{"compound": "orthorhombic B1 In2 N2 P1", "space_group": "Imm2, #44", "method": "DFT (r2SCAN)", "volumetric mass density [g cm⁻³]": 5.812, "mean nearest-neighbour distance [Å]": 1.853, "cell parameter a [Å]": 3.430, "unit cell dimension b [Å]": 9.707, "unit-cell parameter c [Å]": 5.139, "average distance from the In site to its 3 nearest neighbors [Å]": 2.193}
{"compound": "AgLiCdSiS4", "space_group": "I-4", "method": "DFT (r2SCAN)", "volumetric mass density [g cm⁻³]": 3.731, "mean nearest-neighbour distance [Å]": 2.275, "cell parameter a [Å]": 5.513, "unit-cell parameter c [Å]": 11.23, "average distance from the Li site to its 4 nearest neighbors [Å]": 2.410}
{"compound": "trigonal Hf1 Se3 Te1 W1", "space_group": "P3m1, #156", "method": "rVV10", "volumetric mass density [g cm⁻³]": 8.235, "mean nearest-neighbour distance [Å]": 2.700, "cell parameter a [Å]": 3.544, "unit-cell parameter c [Å]": 26.94, "average distance from the Hf site to its 6 nearest neighbors [Å]": 2.784}
{"compound": "tetragonal Cs1 Se1 Tl1", "space_group": "P4/nmm, #129", "method": "hybrid DFT (HSE06)", "volumetric mass density [g cm⁻³]": 5.837, "mean nearest-neighbour distance [Å]": 3.401, "cell parameter a [Å]": 5.240, "unit-cell parameter c [Å]": 8.627, "average distance from the Tl site to its 4 nearest neighbors [Å]": 3.275}
{"compound": "hexagonal C1 In1 Mo1 Ta1", "space_group": "P-6m2, #187", "method": "DFT (r2SCAN)", "volumetric mass density [g cm⁻³]": 11.06, "mean nearest-neighbour distance [Å]": 2.352, "cell parameter a [Å]": 3.154, "unit-cell parameter c [Å]": 14.07, "average distance from the Mo site to its 3 nearest neighbors [Å]": 2.118}
{"compound": "GaAsS4", "space_group": "I-4", "method": "DFT (r2SCAN)", "volumetric mass density [g cm⁻³]": 3.115, "mean nearest-neighbour distance [Å]": 2.200, "cell parameter a [Å]": 5.668, "unit-cell parameter c [Å]": 9.056, "average distance from the Ga site to its 4 nearest neighbors [Å]": 2.290}
{"compound": "monoclinic C3 Pb1 Si3 Sn1", "space_group": "Pm, #6", "method": "DFT-PBEsol", "volumetric mass density [g cm⁻³]": 6.000, "mean nearest-neighbour distance [Å]": 2.032, "cell parameter a [Å]": 4.663, "unit cell dimension b [Å]": 3.199, "unit-cell parameter c [Å]": 8.341, "β angle of the conventional unit cell [deg]": 97.05}
{"compound": "cubic Ba2 Ho1 O6 Sb1", "space_group": "Fm-3m, #225", "system": "(001) in-plane biaxial strain of -1.5%", "method": "DFT-PBEsol", "remark": "not the ground state", "volumetric mass density [g cm⁻³]": 7.546, "mean nearest-neighbour distance [Å]": 2.188, "minimum first-shell distance around O [Å]": 1.969, "longest O bond length in the first coordination shell [Å]": 2.222, "relative change in the (001) interplanar spacing [%]": 0.878}
{"compound": "cubic Hg1 Li1 Pt1 Ta1", "space_group": "F-43m, #216", "method": "DFT (r2SCAN)", "volumetric mass density [g cm⁻³]": 15.16, "mean nearest-neighbour distance [Å]": 2.749, "cell parameter a [Å]": 6.347, "average distance from the Hg site to its 8 nearest neighbors [Å]": 2.749}
{"compound": "monoclinic Al2 Ga1 In1 N2 Sb2", "space_group": "Pm, #6", "method": "DFT (r2SCAN)", "volumetric mass density [g cm⁻³]": 5.382, "mean nearest-neighbour distance [Å]": 2.159, "cell parameter a [Å]": 6.065, "unit cell dimension b [Å]": 3.866, "unit-cell parameter c [Å]": 6.713, "β angle of the conventional unit cell [deg]": 90.89}
{"compound": "trigonal Al2 As3 Ga1", "space_group": "P31m, #157", "method": "DFT (r2SCAN)", "volumetric mass density [g cm⁻³]": 4.221, "mean nearest-neighbour distance [Å]": 2.455, "cell parameter a [Å]": 6.932, "unit-cell parameter c [Å]": 6.590, "average distance from the As site to its 4 nearest neighbors [Å]": 2.458}
{"compound": "monoclinic Ag1 As1 Ca4", "space_group": "P2/m, #10", "method": "rVV10", "volumetric mass density [g cm⁻³]": 2.784, "mean nearest-neighbour distance [Å]": 2.945, "cell parameter a [Å]": 7.072, "unit cell dimension b [Å]": 4.280, "unit-cell parameter c [Å]": 7.160, "β angle of the conventional unit cell [deg]": 109.2}
{"compound": "Mg2ZnAl6", "space_group": "C2/m", "method": "DFT (r2SCAN)", "volumetric mass density [g cm⁻³]": 2.808, "mean nearest-neighbour distance [Å]": 2.659, "cell parameter a [Å]": 9.538, "unit cell dimension b [Å]": 5.605, "unit-cell parameter c [Å]": 6.152, "β angle of the conventional unit cell [deg]": 97.15}
{"compound": "monoclinic Bi3 Ga2 In3 P2", "space_group": "C2, #5", "method": "DFT (r2SCAN)", "volumetric mass density [g cm⁻³]": 6.435, "mean nearest-neighbour distance [Å]": 2.544, "cell parameter a [Å]": 13.89, "unit cell dimension b [Å]": 6.260, "unit-cell parameter c [Å]": 9.771, "β angle of the conventional unit cell [deg]": 134.6}
{"compound": "orthorhombic Ge1 Ni2 Sc2", "space_group": "Immm, #71", "method": "DFT (r2SCAN)", "volumetric mass density [g cm⁻³]": 5.941, "mean nearest-neighbour distance [Å]": 2.502, "cell parameter a [Å]": 4.009, "unit cell dimension b [Å]": 5.034, "unit-cell parameter c [Å]": 7.754, "average distance from the Ge site to its 4 nearest neighbors [Å]": 2.408}
{"compound": "monoclinic Hf1 N2 Ta1 Ti2", "space_group": "Pm, #6", "method": "DFT (r2SCAN)", "volumetric mass density [g cm⁻³]": 10.09, "mean nearest-neighbour distance [Å]": 2.116, "cell parameter a [Å]": 4.928, "unit cell dimension b [Å]": 3.067, "unit-cell parameter c [Å]": 5.261, "β angle of the conventional unit cell [deg]": 91.33}
{"compound": "hexagonal P1 Pd1 Zr1", "space_group": "P-62m, #189", "method": "DFT (r2SCAN)", "volumetric mass density [g cm⁻³]": 7.888, "mean nearest-neighbour distance [Å]": 2.515, "cell parameter a [Å]": 6.534, "unit-cell parameter c [Å]": 3.905, "average distance from the Zr site to its 11 nearest neighbors [Å]": 2.885}
{"compound": "trigonal Ge5 Si7", "space_group": "P3m1, #156", "method": "DFT (r2SCAN)", "volumetric mass density [g cm⁻³]": 3.665, "mean nearest-neighbour distance [Å]": 2.385, "cell parameter a [Å]": 3.912, "unit-cell parameter c [Å]": 19.13, "average distance from the Ge site to its 4 nearest neighbors [Å]": 2.404}
{"compound": "rhombohedral As2 In7 P5", "space_group": "R3m, #160", "method": "DFT (r2SCAN)", "volumetric mass density [g cm⁻³]": 4.958, "mean nearest-neighbour distance [Å]": 2.572, "cell parameter a [Å]": 4.217, "unit-cell parameter c [Å]": 72.33, "average distance from the In site to its 4 nearest neighbors [Å]": 2.583}
{"compound": "monoclinic Hf3 In2 Ti5", "space_group": "C2, #5", "method": "DFT (r2SCAN)", "volumetric mass density [g cm⁻³]": 8.502, "mean nearest-neighbour distance [Å]": 2.914, "cell parameter a [Å]": 5.151, "unit cell dimension b [Å]": 15.28, "unit-cell parameter c [Å]": 5.150, "β angle of the conventional unit cell [deg]": 104.5}
{"compound": "Mg2Zr2Au2AgZn", "space_group": "P-4m2", "method": "DFT (r2SCAN)", "volumetric mass density [g cm⁻³]": 9.001, "mean nearest-neighbour distance [Å]": 2.864, "cell parameter a [Å]": 4.700, "unit-cell parameter c [Å]": 6.666, "average distance from the Zr site to its 8 nearest neighbors [Å]": 2.881}
{"compound": "triclinic Br1 Ca2 Cl5 Li2", "space_group": "P1, #1", "method": "DFT (r2SCAN)", "volumetric mass density [g cm⁻³]": 2.408, "mean nearest-neighbour distance [Å]": 2.538, "cell parameter a [Å]": 6.713, "unit cell dimension b [Å]": 6.748, "unit-cell parameter c [Å]": 7.201, "average distance from Cl to its 4 nearest neighbors [Å]": 2.700}
{"compound": "Li2MgCdSb2", "space_group": "P-4m2", "method": "DFT (r2SCAN)", "volumetric mass density [g cm⁻³]": 4.441, "mean nearest-neighbour distance [Å]": 2.876, "cell parameter a [Å]": 4.707, "unit-cell parameter c [Å]": 6.650, "average distance from the Sb site to its 8 nearest neighbors [Å]": 2.882}
{"compound": "orthorhombic Ge1 Mg2 N4 Zr1", "space_group": "Pmn21, #31", "method": "DFT (r2SCAN)", "volumetric mass density [g cm⁻³]": 4.336, "mean nearest-neighbour distance [Å]": 1.941, "cell parameter a [Å]": 6.745, "unit cell dimension b [Å]": 5.857, "unit-cell parameter c [Å]": 5.206, "average distance from the Zr site to its 4 nearest neighbors [Å]": 2.083}